silicon, C_Si–O_i, charge 0, atom: O with 2 Si at 1.61 to 1.63 Å, part of the defect by r2SCAN ΔSCF (remark: such values missed their lab check; one k-point can split like atoms by about 0.3 eV) => ΔEB(O 1s) relative to O_i (q = 0) 0.16 eV, initial-state contribution to the O 1s core-level shift relative to interstitial O in charge state 0 0.18 eV, core-hole screening contribution to the O 1s binding-energy shift with respect to the oxygen interstitial with charge 0 -0.02 eV
amorphous In-Ga-Zn-O (In:Ga:Zn = 1:1:4), H atom (neighbours Ga at 1.61 Å (which has 3 O), Zn at 1.79 Å (4 O); nearest O at 2.71 and 2.76 Å) at an O vacancy holding two H (charge 0; as two H on metals; the missing O was bonded to 2 Ga and 1 Zn; nearest metals Zn at 1.9 Å, Ga at 1.9 Å, Ga at 2.1 Å, Ga at 3.0 Å and Ga at 3.1 Å) by HSE06 on r2SCAN geometries (remark: such values missed their lab check, which had only other elements; a learned potential made the glass; includes a lasting rearrangement of the glass) => NQCC C_Q for ²H 0.092 MHz, electric field gradient asymmetry parameter 0.12
the gas-phase dissociation MoO(acac) → MoO + acac, acac: acetylacetonato by PBE0-D3(BJ)//ωB97X-D3(BJ) (remark: not checked against measurements; a ground state's spin is unsure) => bond strength (BDE, 0 K) 4.99 eV
β-silicon nitride, C_N–V_N, charge +2, on the N site with 3 Si at 1.73 Å and the N site with 3 Si at 1.73 to 1.74 Å, atom: C with 3 Si at 1.68 to 1.78 Å, part of the defect by HSE06 ΔSCF on r2SCAN geometries (remark: such values missed their lab check) => C 1s core-level binding energy shift relative to substitutional C on the Si site in charge state 0 -6.70 eV
krypton–strontium neutral-atom pair in isolation, lowest state found, referenced to the free atoms by scalar-relativistic PBE0 (remark: not checked against measurements) => E_int at R = 0.3 Å 8694.3 eV, E_int at R = 0.35 Å 5863.2 eV, E_int at R = 0.4 Å 4062.9 eV, E_int at R = 0.45 Å 2937.9 eV, E_int at R = 0.5 Å 2190.7 eV, E_int at R = 0.6 Å 1177.5 eV
OH-terminated m-HfO2(-111) (terminal OH: 2.3 nm⁻², bridging OH: 2.3 nm⁻²), surface O atom (bonded to 2 Hf, and to C of the adsorbate; 0.8 Å below the adsorbate-free surface's top heavy atom) beside intact adsorbed CF3COOH, at a coverage of 0.76/nm² by r2SCAN ΔSCF on r2SCAN+rVV10 geometries (remark: its lab check passed, but had no case like this; at best metastable, as a reacted form is lower; a bond of the surface opens) => O 1s core-electron binding energy (CEBE) from the adsorbate-free substrate's vacuum level on a scale anchored to one measured line 536.79 eV, O 1s core-level shift with respect to the substrate line 1.59 eV, initial-state component of the O 1s binding energy shift with respect to the substrate line 0.97 eV, screening component of the substrate-referenced oxygen 1s binding-energy shift 0.62 eV
missing O atom near the interface of amorphous Al2O3 with amorphous In3GaZn2O8, 0.6 Å from interface 2 in a-In3GaZn2O8, coordinated by 1 Al, 1 Ga and 1 In by TASK (remark: one site in one model; the glass itself may hold the carrier; not converged with the cell's size; a lower structure may be missing; the same calculation in HSE06 missed its lab check) => E(+2/0) − EV, with EV of amorphous In3GaZn2O8 1.78 eV
amorphous In-Zn oxide (In:Zn = 2:1), O atom (bonded to 3 Zn; to 1 In and 3 Zn without the defect; 1.92 Å from the defect) at interstitial H (charge -1; as a hydroxyl; nearest metals Zn at 2.2 Å, In at 2.6 Å, Zn at 2.9 Å, In at 3.1 Å and In at 3.1 Å) by r2SCAN (remark: not checked against measurements; a learned potential made the glass; the structure isn't a minimum in HSE06; it may ionize in a larger cell; metals trap two of the electrons, and in HSE06 such forms are almost never as stable as charge +1; includes a lasting rearrangement of the glass; without the cell's charged background, about 0.2 eV higher per unit of positive charge; with the core hole its sign may differ) => ΔEB(O 1s, initial state) with respect to the pristine-film O average -0.28 eV, initial-state O 1s core-level shift (CLS) from the same atom's binding energy in the pristine structure -0.53 eV
product complex of the gas-phase ligand exchange Ru(Me-amd)2(CO)2 + AlH3 → RuH(Me-amd)(CO)2 + AlH2(Me-amd), singlet; Me-amd: N,N'-dimethylacetamidinate by ωB97X-D3(BJ) => r_Ru–N (bond cleaved in the reaction) 2.20 Å, Mayer bond order of the reaction's scissile Ru–N bond 0.58, r_Al–H (bond cleaved in the reaction) 3.50 Å, Mayer bond order of the reaction's scissile Al–H bond 0.00, r(Ru–H) for the bond made in the reaction 1.58 Å, Mayer bond index of the Ru-H bond that the reaction creates 0.92
α-aluminum oxide (space group R-3c), point defect La_Al, +1 charge state, S = 1/2, symmetry close to C1 by HSE06 => spin population summed over all Al atoms -0.01 electrons, spin population summed over all La atoms 0.03 electrons, spin population summed over all O atoms 0.98 electrons
the gas-phase dissociative ionization e⁻ + OCH2CF3 → CF3CHO + H⁺ + 2 e⁻, parent molecule: 2,2,2-trifluoroethoxyl radical by PBE0-D3(BJ)//ωB97X-D3(BJ) (remark: not checked against measurements) => thermochemical threshold at 0 K 14.79 eV
h-boron nitride (space group P6_3/mmc), point defect Mn_i by r2SCAN+rVV10 => net atomic charge of Mn from Bader analysis, defect charge state +2 1.40 e, net atomic charge of Mn from Bader analysis, defect charge state +1 1.00 e, net atomic charge of Mn from Bader analysis, defect charge state 0 0.76 e, net atomic charge of Mn from Bader analysis, defect charge state -1 0.52 e
Er-doped wurtzite GaN with Er on 50% of cation sites, stress-free, Ga24Er24N48 SQS supercell, one configuration, monodomain by r2SCAN+rVV10 => clamped-ion piezoelectric coefficient e33 -0.66 C/m2, internal-relaxation part of the piezoelectric stress coefficient e33 3.09 C/m2, elastic constant C33 without internal-strain relaxation 311 GPa
thermal ALD of NiAl on Al/Ni-terminated NiAl(110) from Ni(CO)4, then AlCl3, then H2, doses: 10 Pa for 2 s then 100 Pa for 10 s then 100 Pa for 10 s, with 5 s purges by a mean-field microkinetic model on rev-vdW-DF2 (worse than guessing on published processes) (remark: this model missed its lab check; growth from the precursor alone may be false; the model has no sink for the precursor's carbon, so any that stays limits growth; unlimited, CVD-like growth from an endless supply of gas, off the film's composition; the precursor alone deposits more if its residues can form a compound) => net areal density of Al atoms added per cycle at 300 °C 2.9 atoms/nm², net areal density of Ni atoms added per cycle at 300 °C 3000 atoms/nm², net areal density of Al atoms added per cycle at 400 °C 2.8 atoms/nm², net areal density of Ni atoms added per cycle at 400 °C 1300 atoms/nm²
the reaction RhCl(PF3)2* + AlI2* → Rh(PF3)2* + AlClI2* on Al/Rh-terminated RhAl(110) by rev-vdW-DF2 (remark: this method puts whole depositions too far uphill; a pose with a barely broken bond is lower) => energy of reaction with all species adsorbed separately -0.90 eV
breaking of the Si-N bond by HF2⁻(aq) in SiN_x modeled as the cluster SiF3-NHSiH3, associative pathway, 3 additional explicit waters, etchant concentration 1 mol/L by LC-ωPBE-D3(BJ)/SMD//B3LYP-D4 (remark: this method missed its lab check) => complexation free energy at 25 °C (reactant complex minus separated reactants) 24.8 kJ/mol, G(first intermediate, adduct) − G(separated reactants) at 25 °C -17.2 kJ/mol, ΔG of the second intermediate vs. separated reactants (adduct, 25 °C) -5.4 kJ/mol, ΔG(TS3, Si–O formation) vs. separated reactants at 25 °C 1.3 kJ/mol, G(INT3, adduct) − G(separated reactants) at 25 °C -52.2 kJ/mol, ΔG‡ of TS4 measured from the separated reactants at 25 °C (Si–N scission and H transfer) -23.0 kJ/mol
Na2In intermetallic (space group C222_1), after r2SCAN structural relaxation, unit cell with a < c < b by LAK (remark: its Fermi surface is small, so slight doping could change this greatly) => ballistic conductance per unit area across the (001) plane 0.0347 ×10¹⁵ S/m², ballistic conductance per unit area across the (100) plane 0.0341 ×10¹⁵ S/m², ballistic conductance per unit area across the (010) plane 0.0306 ×10¹⁵ S/m², ballistic conductance per unit area across the (110) plane 0.0332 ×10¹⁵ S/m², ballistic conductance per unit area across the (101) plane 0.0350 ×10¹⁵ S/m², ballistic conductance per unit area across the (011) plane 0.0351 ×10¹⁵ S/m²
Zn-Ti co-doped wurtzite GaN with 16.7% Zn and 16.7% Ti on the cation sites, zero stress, single Ga32Zn8Ti8N48 SQS, homogeneous polarization switching via the nonpolar h-BN-like phase by r2SCAN (remark: not checked against measurements) => energy barrier for polarization reversal 314.6 meV per formula unit, energy offset of the reversed-polarization state from the starting state, without dopant migration -0.2 meV per formula unit, spontaneous polarization Ps (half the switched charge along c) 129.6 μC/cm2
+2 charged peroxide defect (self-trapped holes) in amorphous indium gallium zinc oxide (In:Ga:Zn = 4:2:3) by HSE06 (remark: a learned potential made the glass; not checked against measurements, and a related check on crystals missed) => standard deviation of the (+2/0) charge transition level across sites at the top of the valence band 0.19 eV, SD of ε(+2/0) − E_VBM over sites at the valence band top 0.18 eV
molybdenum disilicide (space group I4/mmm), Al diffusing by the vacancy mechanism, Si-substitutional, in a pair with V_Si, rich limits at Δμi = 0 or zero vacancy formation energy, whichever is reached first, without other compounds by RPBE on r2SCAN geometries (remark: the same calculation in r2SCAN missed its lab check; may not be converged with the cell's size; diffusion in real samples may be far faster) => activation energy for diffusion including vacancy formation in the molybdenum-rich limit 2.13 eV, activation energy for diffusion including vacancy formation in the silicon-rich limit 2.82 eV
Ti-alloyed polar Pca2₁ HfO2 with Ti on 6.25% of cation sites, biaxially strained (-3%) (111) film, one Hf30Ti2O64 special quasi-random supercell, monodomain state, direction 1 the long axis and direction 3 the polar axis, with P measured from fluorite by LDA (remark: not checked against measurements) => elastic constant C44 97 GPa, elastic constant C55 113 GPa, elastic constant C66 156 GPa
gas-phase DEA reaction IrHF3 + e⁻ → IrF3⁻ + H by B2GP-PLYP-D3(BJ)//ωB97X-D3(BJ) (remark: not checked against measurements; a ground state's spin is unsure) => thermochemical threshold at 0 K -0.50 eV
HBr-induced splitting of InCl2(H2O)-SbH2 (InSb model cluster) at its In–Sb bond under aqueous conditions, pathway with the new ligand coordinating to the metal first, 3 additional explicit waters, preformed etchant complex at 1 mol/L by ωB97M-V/C-PCM//B3LYP-D4 (remark: this method missed its lab check; includes the metal's uptake of water; the metal may hold too few waters) => relative Gibbs energy of the post-reaction complex (25 °C, separated reactants as zero) -9.6 kJ/mol
wurtzite Al0.83Sc0.17N with O on 12.5% of the anion sites and compensating vacancies on 4.17% of the cation sites, stress-free, one quasi-random Al38Sc8N42O6 cell, single domain by r2SCAN+rVV10 (remark: this method missed its lab check) => d33 14.3 pm/V, d31 -5.6 pm/V, d15 -2.7 pm/V, effective d33,f of a film clamped by its substrate, along c 8.86 pm/V
subsurface interstitial O under the Si-terminated CoSi2(111) surface, 2.0 O atoms/nm², most stable site up to 2.58 Å deep by BEEF-vdW on rescaled rev-vdW-DF2 geometries (remark: the same calculation in rev-vdW-DF2 missed its lab check on pure metals; the thin clean slab is slightly more stable with its upper planes slid) => oxygen absorption energy from H2O gas with release of H2 gas (positive = endothermic) 1.44 eV, ΔE vs. O(ads) 1.52 eV
the gas-phase reaction CrCl3 → CrCl2 + Cl by a collision-limit estimate on ωB97M(2)//PBE0-D3(BJ) (remark: not checked against measurements) => upper limit of log10 k∞ (k∞ in s⁻¹) at 200 °C -15.7, upper limit of log10 k∞ (k∞ in s⁻¹) at 300 °C -10.1, upper limit of log10 k∞ (k∞ in s⁻¹) at 400 °C -6.1
Si-C cleavage by HF2⁻(aq) in Si(OH)3-CH2SiH3 (cluster model for SiC or SiCO), associative pathway, 3 additional explicit waters, etchant concentration 1 mol/L by DLPNO-CCSD(T)/CBS//B3LYP-D4 plus ωB97M-V/SMD solvation (remark: this method missed its lab check; the change with temperature is unreliable) => lg(k/s⁻¹) per bond from Eyring theory at 80 °C and c(etchant) = 1 mol/L -10.2
aqueous cleavage of the Si-H bond of Si(SiH3)(NH2)(OH)-H (a cluster model of silicon with nitrogen) by HF2⁻, associative pathway, 3 additional explicit waters, etchant concentration 1 mol/L by B3LYP-D4/C-PCM (remark: this method missed its lab check; probably overstates the barrier, as another protonated group would leave first) => ΔG(lower → upper point) at T = 25 °C using the barrier-determining pair from ωB97M-V 78.5 kJ/mol
atomic oxygen adsorbed on the silicon-terminated (10-12) surface of TaSi2, O at its most stable site, 1.0 atoms/nm² by BEEF-vdW on rescaled rev-vdW-DF2 geometries (remark: the same calculation in rev-vdW-DF2 missed its lab check on pure metals) => formation energy of adsorbed O from H2O(g) with H2(g) as by-product (negative means exothermic) -1.40 eV
zinc-blende GaAs (space group F-43m), Ge on As's site, charge -1, no free-carrier scattering, 1e20 defects/cm³ by PBEsol (partly with r2SCAN force constants) + T-matrix and Boltzmann transport (remark: the same calculation in r2SCAN missed its lab check on dopants that give free carriers; the change in the bonds probably reaches beyond the atoms calculated) => average inverse relaxation time for phonon-defect scattering at 0.5 THz (mass term only) 1.5e-05 ns⁻¹, average inverse relaxation time for phonon-defect scattering at 1 THz (mass term only) 0.00029 ns⁻¹, average inverse relaxation time for phonon-defect scattering at 1.5 THz (mass term only) 0.0026 ns⁻¹, average inverse relaxation time for phonon-defect scattering at 2 THz (mass term only) 0.018 ns⁻¹, average inverse relaxation time for phonon-defect scattering at 3 THz (mass term only) 0.024 ns⁻¹, average inverse relaxation time for phonon-defect scattering at 4 THz (mass term only) 0.0096 ns⁻¹
gas-phase dissociative electron attachment e⁻ + 1,4-C6H4(NH2)2 → C6H6N⁻ (SMILES Nc1cc[c]cc1) + NH2, parent molecule: 1,4-diaminobenzene by CCSD(T)//ωB97X-D3(BJ) (remark: not checked against measurements) => thermochemical threshold at 0 K 3.31 eV
e + SiH2(OH2) → H2O + SiH2+ + 2e (dissociative ionization, gas phase) by CCSD(T)//ωB97X-D3(BJ) (remark: not checked against measurements) => thermochemical threshold at 0 K 9.63 eV